First-principles data

- (101) surface of α-cristobalite SiO2 with 4.9 Q³ silanols/nm², band of the C-C stretch of CH3 bonded to C (mixed with the rock of CH3 bonded to C; the lower in wavenumber of 2 such; 4 modes per cell) at the reacting site after the step O-H* + Hf(NEt2)4 → O-Hf(NEt2)3* + HNEt2, 1.6 nm² cell: r2SCAN+rVV10 (remark: not checked against measurements; the product may have lower forms) infrared intensity (per cell, field normal to the surface) 5.1 km/mol